Simulation summary

HISS run on F_i in a-Ga-Zn-O (Ga:Zn = 1:5), fluoride when the charge is -1, F bridging Ga, Zn and Zn at 1.99, 2.13 and 2.19 Å respectively, Fermi level at the CB minimum, chemical potential set by ½F2 (remark: a learned potential made the glass; not checked against measurements; one site in one model) finished: ΔEf (charge -1) = -3.81 eV
harmonic transition-state theory on r2SCAN+rVV10//rev-vdW-DF2 run on the reaction HCO* → CO* + H* on Mo(111) (remark: the same calculation in rev-vdW-DF2 missed its lab check on barriers) finished: lg(k_fwd/s⁻¹) at 200 °C = 12.9, lg(k_fwd/s⁻¹) at 300 °C = 12.9, lg(k_fwd/s⁻¹) at 400 °C = 13.0, log10 of the backward rate constant in site⁻¹ s⁻¹ at 300 °C and unit coverages = 6.4
r2SCAN + one-dimensional multiphonon theory with HSE06 coupling run on ordered Hf0.5Zr0.5O2 in No. 7, manganese substituting for hafnium (MnHf), spin state with total moment 3 μB for defect charge 0 and 4 μB for defect charge -1 (remark: the host also self-traps holes; near or past the s-wave limit, so it only shows fast capture; such values missed their lab check badly, and real capture can be far faster) finished: σp(T = 300 K) for direct multiphonon capture of a hole at a defect of charge -1 = 3.5e-14 cm²
ωB97M-V//PBE0-D3(BJ) run on gas-phase reaction Si(nBu)(OMe)3 → SiH(OMe)3 + C4H8, C4H8: 1-butene (remark: not checked against measurements) finished: enthalpy of activation, ΔH‡, at T = 298 K for one step = 319.2 kJ/mol, ΔG‡ (298 K, 1 bar), one step = 327 kJ/mol, ΔG‡ (500 K, 1 bar), one step = 330 kJ/mol, ΔG‡ (700 K, 1 bar), one step = 333 kJ/mol
rev-vdW-DF2 run on gaseous Ru(C5H4F)2 (C5H4F has SMILES Fc1cc[cH-]c1), from the crystal with space group P21/c, 4 formula units per primitive cell, hypothetical packing copied from the Fe analogue finished: magnitude of the molecular dipole = 2.53 D, lowest harmonic vibrational wavenumber = 25 1/cm, Ru-C bond length (avg.) = 2.183 Å
hybrid DFT (HSE06) run on α-quartz silicon(IV) oxide, carbon-copper pair (C_O–Cu_i), charge +1, spin 1, about C1 symmetry, nucleus: O with 2 Si at 1.61 to 1.62 Å, 2.7 Å from the atom with the most spin (remark: the ground state is unsure) finished: ¹⁷O A-tensor eigenvalue of smallest magnitude = -8.83 MHz, principal component of A(¹⁷O) with the second-largest magnitude = -9.66 MHz, principal component of A(¹⁷O) with the largest absolute value = -16.4 MHz, core contribution to the ¹⁷O Fermi contact term = 1.95 MHz
B2GP-PLYP-D3(BJ)//ωB97X-D3(BJ) run on the gas-phase dissociative ionization e⁻ + Ru(CO)2(PH3) → Ru(CO)2 + PH3⁺ + 2 e⁻ (remark: not checked against measurements) finished: thermodynamic energy threshold E_thr at 0 K = 11.26 eV
RPBE on rescaled r2SCAN geometries run on copper (Cu) in No. 225, freestanding 0.72-nm-thick (100)-oriented thin film, 4 atomic layers thick, top surface covered by an ordered hydrogen overlayer at 7.8 atoms nm⁻² (remark: not checked against measurements) finished: surface binding energy per adsorbed H atom with respect to ½ H2 (negative if favourable, not ZPE-corrected) = 0.06 eV
r2SCAN+rVV10 run on single Pd atom on freestanding monolayer h-BN with one B vacancy (remark: not checked against measurements; leaving the opening costs more) finished: penetration barrier through the sheet from the landing site = 1.57 eV
rev-vdW-DF2 run on Ru in place of one Al atom 2.1 Å below the Al/Ni-terminated NiAl(110) surface (remark: this method missed its lab check on pure metals) finished: energy to replace one aluminum atom with ruthenium using the elemental solids as reservoirs = 1.90 eV, segregation energy E_seg with respect to the same type of site at a depth of 4.2 Å (negative if this site is favoured) = -0.15 eV
HSE06 (relaxed in HSE06) run on low-density amorphous InGaZnO4 (mass density 5.24 g/cm³) containing an O_i defect, at a site where it rests at charge 0 as a peroxide ion, with O bonded to Zn at 2.11 Å, In at 2.21 Å, and O bonded to Ga at 1.90 Å, In at 2.25 Å, Fermi level at the conduction band minimum, against ½O2 (remark: a learned potential made the glass; not checked against measurements, and a related check on crystals missed; one site in one model) finished: ΔEf (charge 0) = 0.89 eV, ΔEf (charge -1) = 0.07 eV
B2GP-PLYP-D3(BJ)//ωB97X-D3(BJ) run on RuCl(NH2)⁺ formation from gas-phase RuCl2(NH2) (e⁻ + RuCl2(NH2) → RuCl(NH2)⁺ + Cl + 2e⁻) (remark: not checked against measurements) finished: thermodynamic energy threshold E_thr at 0 K = 11.72 eV
harmonic transition-state theory on RPBE//rev-vdW-DF2 run on surface reaction N(CH3)3_ads → CH3N(CH2)CH3_ads + H_ads on single-crystal Ru(0001) finished: lg(k_fwd/s⁻¹) at 200 °C = 6.0, lg(k_fwd/s⁻¹) at 300 °C = 7.2, lg(k_fwd/s⁻¹) at 400 °C = 8.1, log10 of the backward rate constant in site⁻¹ s⁻¹ at 300 °C and unit coverages = 5.0, log10 of the reaction probability per gas-surface collision at 300 °C = -9.6
r2SCAN on HSE06 geometries run on beta-trisilicon tetranitride, carbon in an interstitial position (C_i), charge +3, spin 1/2, about Cs symmetry, nucleus: Si with 4 N at 1.72 to 1.75 Å, 4.32 Å from the atom with the most spin (remark: the isotropic part lacks core polarization) finished: ²⁹Si isotropic hf coupling (Axx + Ayy + Azz)/3 = -15.4 MHz, ²⁹Si anisotropic HFCC A_aniso (A∥ = A_iso + 2A_aniso) = -1.66 MHz
DFT (r2SCAN) run on antipolar orthorhombic Pbca Hf0.5Zr0.5O2 with a calcium cation fraction of 3.12% and a compensating oxygen-vacancy concentration of 1.56% of O sites, film constrained in plane to the (111) net of the polar phase, biaxially strained by -3%, own lowest-energy orientation, alloy modeled by one Zr16Hf15CaO63 SQS (remark: not checked against measurements) finished: calculated band gap (counting any defect levels) = 4.40 eV
r2SCAN+rVV10 run on Gd-doped tetragonal (P42/nmc) HfO2 with Gd on 6.25% of cation sites and compensating vacancies on 1.56% of O sites, film constrained in plane to the (001) net of the polar phase, biaxially strained by 0%, own lowest-energy orientation, alloy modeled by one Hf30Gd2O63 SQS (remark: the tetragonal cell is distorted, and is tetragonal only on average) finished: volumetric mass density = 10.300 g/cc, effective frequency of the polar phonons = 254 1/cm
r2SCAN+rVV10 run on ZrO2 (polar orthorhombic, No. 29) doped with Ta on 3.12% of cation sites and N on 1.56% of anion sites, zero stress, single Zr31TaO63N SQS, homogeneous polarization switching via the tetragonal phase (remark: not checked against measurements) finished: energy barrier for polarization reversal = 42.4 meV per formula unit, E_reversed − E_initial (dopants fixed in place) = 0.4 meV per formula unit, Ps = ΔP/2 along the c axis = 53.5 μC cm⁻²
rev-vdW-DF2 run on NH3 adsorbed on the Rh(111) surface with 1.3 preadsorbed Cp ligands per nm², 1.57 nm² of surface per periodic cell (remark: this method missed its lab check on clean surfaces) finished: E_ads (negative if bound) = -0.97 eV
HSE06 ΔSCF on r2SCAN geometries run on rutile tin(IV) oxide, gallium-vacancy pair (GaSn–VO), charge +1, atom: Ga with 5 O at 1.84 to 1.98 Å, part of the defect (remark: such values missed their lab check, which had only other elements) finished: Ga 2p core-level binding energy shift relative to substitutional Ga on the Sn site in charge state -1 = 0.92 eV
a mean-field microkinetic model on rev-vdW-DF2 (worse than guessing on published processes) run on thermal ALD of RhAl on Al/Rh-terminated RhAl(110) from Rh(C2H4)2Cp, then AlH(CH3)2, doses: 10 Pa for 2 s then 100 Pa for 10 s, with 5 s purges (remark: this model missed its lab check; the model has no sink for the precursor's carbon, so any that stays limits growth; no growth of RhAl, with solid C favoured; that may be false, as this functional puts deposition too far uphill; not yet steady) finished: net Al deposition per ALD cycle at 200 °C = 0.16 atoms/nm², net Rh deposition per ALD cycle at 200 °C = 0.00 atoms/nm²
ωB97M-V//PBE0-D3(BJ) run on the gas-phase reaction ZrCl3(NH2) → ZrCl2(NH2) + Cl (remark: not checked against measurements) finished: reaction enthalpy for bond cleavage at 298 K = 480.9 kJ/mol, Gibbs free energy of reaction at 298 K and 1 bar = 445 kJ/mol, Gibbs free energy of reaction at 500 K and 1 bar = 420 kJ/mol, Gibbs free energy of reaction at 700 K and 1 bar = 395 kJ/mol
a collision-limit estimate on CCSD(T)//PBE0-D3(BJ) run on the gas-phase reaction ZnCl(OiPr) → ZnCl + OiPr (remark: not checked against measurements) finished: log10 of an upper bound on the high-pressure rate constant in s⁻¹ at 200 °C = -22.9, log10 of an upper bound on the high-pressure rate constant in s⁻¹ at 300 °C = -15.7, log10 of an upper bound on the high-pressure rate constant in s⁻¹ at 400 °C = -10.6
r2SCAN+rVV10 run on SiHMe3 adsorbed on bare monoclinic HfO2(-111), coverage 0.76 per nm², intact (remark: not checked against measurements) finished: adsorption energy E_ads (negative = exothermic) = -0.92 eV
r2SCAN+rVV10 run on polar orthorhombic (Pca21) Hf0.5Zr0.5O2 with Si on 6.25% of the cation sites, (111) film at -2% biaxial strain, one quasi-random Hf15Zr15Si2O64 cell, uniform polarization reversal with the polar and spacer layers swapping roles finished: cell volume per cation at the saddle point = 33.10 Å3, calculated band gap (at the transition state) = 4.73 eV